V4MoAl (space group P4/mmm, #123), neutral C in an interstitial position, relative to the pure elements, supercell of 24 atoms by r2SCAN → formation energy 0.12 eV